When the (0 0 1) intermetallic BaIr2 surface (P4332) (d_slab = 10.0 Å) is calculated with DFT-LDA, the calculated Eg is 0.00 eV.
We ran DD-RSH-CAM on LiNbO3-type zinc metagermanate and found that its calculated Eg is 4.73 eV.
When NbW (Cmmm) is calculated with r²SCAN-L, the calculated Eg is 0.00 eV.
We ran HISS on intermetallic Co5Cu (P-6m2) and found that its calculated Eg is 0.00 eV.
When bulk Ag2SnTe3 (phase not stated) is measured, the band gap is 0.08 eV (thermal gap, transport). We ran hybrid DFT (HSE06) on a (1 1 0)-oriented surface of Ag2SnTe3 (silver tin telluride) (Cmc21) (d_slab = 20.2 Å) and found that its calculated Eg is 1.01 eV.
We ran hybrid DFT (HSE06) on the (10-10) surface of Mg3La3PdIn2 (P-62m) (19.8 Å film) and found that its calculated Eg is 0.00 eV.
When PtIBrCl (C2) is calculated with hybrid DFT (HSE06), the calculated Eg is 1.37 eV.
In the lab, CdSe (phase not stated) shows a band gap of 1.67 eV (300 K, direct; zincblende and wurtzite not distinguished). When cadmium selenide (P42/mnm) is calculated with B1WC, the calculated Eg is 1.67 eV.